Computed values

| Formula | Symmetry | Functional | Result |
|---|---|---|---|
| LaNiPdGa2 | P4/nmm | r2SCAN meta-GGA | per-atom electron population of the occupied Pd(4d) states 9.2; occupied Pd 4d band center relative to the Fermi level -3.55 eV; per-atom electron population of the occupied Ga(4s) states 1.2; occupied Ga 4s band center relative to the Fermi level -6.64 eV; per-atom electron population of the occupied Ga(4p) states 2.1; occupied Ga 4p band center relative to the Fermi level -2.70 eV |
| Co2Ni6Cu3 intermetallic | R-3m, no. 166 | r2SCAN meta-GGA | calculated E_g 0.0 eV |
| CeEu2B2N4 | Immm, no. 71 | r2SCAN meta-GGA | magnetization 1.33 T; spin polarization P at the Fermi energy 87 % |
| V2WIr5 intermetallic | Pbam, no. 55 | r2SCAN meta-GGA | reflectivity (450 nm) 63 %; reflectivity (550 nm) 63 %; reflectivity (633 nm) 65 %; reflectivity (650 nm) 65 % |
| lithium vanadium molybdenum fluoride (LiVMoF6) | P-31c, no. 163 | r²SCAN+U | magnetic moment at the V site 2.27 μB; magnetic moment at the Mo site 1.81 μB; magnetic moment at the F site 0.03 μB |
| copper gold germanide (Cu6Au3Ge) | P21/m, no. 11 | r2SCAN meta-GGA | Cu 3d PDOS at E_F (states/eV/Cu atom) 0.096; Au 5d PDOS at E_F (states/eV/Au atom) 0.080; Ge 4s PDOS at E_F (states/eV/Ge atom) 0.092; Ge 4p PDOS at E_F (states/eV/Ge atom) 0.38 |
| orthorhombic Zr3N4 | - | r2SCAN meta-GGA | effective electron mass in the b direction 0.72 m_e; effective electron mass in the c direction 2.3 m_e; electron effective mass along a 9.3 m_e |
| scandium palladium germanide (Sc6PdGe2) | P-62m, no. 189 | r2SCAN meta-GGA | ε_2 at 0.5 eV excluding the intraband (Drude) term 44; ε_2 at 0.75 eV excluding the intraband (Drude) term 34; ε_2 at 1 eV excluding the intraband (Drude) term 34; ε_2 at 1.25 eV excluding the intraband (Drude) term 23; ε_2 at 1.5 eV excluding the intraband (Drude) term 20; ε_2 at 2 eV excluding the intraband (Drude) term 11 |
| C20H20Cl2N4PtS4 | P-1, no. 2 | r²SCAN+rVV10 | average Bader charge of N -1.35 e; average Bader charge of H 0.19 e; average Bader charge of Pt 0.27 e; average Bader charge of C 0.14 e; average Bader charge of S 0.02 e; average Bader charge of Cl -0.76 e |
| yttrium selenide (Y2Se3) | P21/m, no. 11 | HSE06 hybrid DFT | calculated E_g 2.3 eV |
| lithium copper oxide (Li4Cu3O6) | Cm, no. 8 | r2SCAN meta-GGA | average Bader charge of Li 0.89 e; average Bader charge of Cu 1.20 e; average Bader charge of O -1.19 e |
| Ba2CuAl | Amm2 | r2SCAN meta-GGA | real part of the dielectric constant at a wavelength of 633 nm -0.26; imaginary part of the dielectric function at 633 nm 16 |
| lanthanum manganese scandium selenide (La2MnScSe6) | P21/c, no. 14 | r²SCAN+rVV10 | ΔE_f -1.9 eV per atom |
| TlTaSi3O9 | P-6c2, no. 188 | r2SCAN meta-GGA | distance to the convex hull 0.0 meV atom⁻¹; crystal binding energy relative to isolated atoms 6.40 eV per atom; ρ 5.11 g/cc; SOC-corrected formation energy -2.837 eV per atom |
| Zr3NiGa3 | C2/m | r2SCAN meta-GGA | reflectivity (450 nm) 43 %; reflectivity (550 nm) 45 %; reflectivity (633 nm) 48 %; reflectivity (650 nm) 49 % |
| yttrium silver oxide (YAgO2) | R-3m, no. 166 | r²SCAN shifted to the HSE06 gap | direct absorption edge (α = 1 μm⁻¹) 4.36 eV; calculated energy difference ΔE (absorption onset minus band gap) 0.54 eV; direct absorption edge (α = 10 μm⁻¹) 4.43 eV; optical absorption coefficient for vertical transitions at a wavelength of 589 nm 0.00 per μm; η_max of an ideal 0.5 μm thick solar cell (direct transitions only) 0.0 % |
| barium iron arsenide (Ba2FeAs2) | Ibam, no. 72 | r²SCAN+rVV10 | bulk-to-shear modulus ratio 2.04; longitudinal elastic wave velocity (v_l) 3.63 km/s; sound velocity v_T (shear mode) 1.97 km/s; Debye sound velocity v_D 2.20 km/s; θ_Debye 212 K; κ_ph,min 0.44 W m⁻¹ K⁻¹ |
| potassium lithium zinc fluoride (K2LiZn3F12) | R-3m, no. 166 | r2SCAN meta-GGA | net magnetization 0.2 μ_B/atom |
| ordered Sr0.5Ca0.5RuO3 | Pmc21, no. 26 | r2SCAN meta-GGA | modulus of rigidity (G) 81.8 GPa; modulus of elasticity 215 GPa; Poisson's ratio (μ) 0.31; ρ 6.01 g/cc; bulk modulus under hydrostatic loading 191 GPa; universal anisotropy factor A_U 0.30 |
| lanthanum yttrium gold silicide (LaYAuSi3) | Fmmm, no. 69 | r2SCAN meta-GGA | calculated E_g 0.0 eV |
| MnPd4Pt4 intermetallic | I4/mmm, no. 139 | r2SCAN meta-GGA | modulus of rigidity (G) 69.3 GPa; modulus of elasticity 187 GPa; Poisson's ratio (μ) 0.35; ρ 15.5 g/cc; bulk modulus under hydrostatic loading 207 GPa; universal anisotropy factor A_U 1.0 |
| 1T'-WTe2 | P21/m, no. 11 | r²SCAN+rVV10 | ρλ along the worst axis 456 ×10⁻¹⁶ Ω m² |
| barium palladium germanide (BaPd12Ge6) | R-3m, no. 166 | r2SCAN meta-GGA | per-atom electron population of the occupied Ba(5p) states 6.0; occupied Ba 5p band center relative to the Fermi level -13.84 eV; per-atom electron population of the occupied Pd(4d) states 9.3; occupied Pd 4d band center relative to the Fermi level -3.37 eV; per-atom electron population of the occupied Ge(4s) states 1.4; occupied Ge 4s band center relative to the Fermi level -9.44 eV |
| half-Heusler NbCoSb | F-43m, no. 216 | r2SCAN meta-GGA | magnetic moment at the Nb site 0.28 μB; magnetic moment at the Co site 0.62 μB |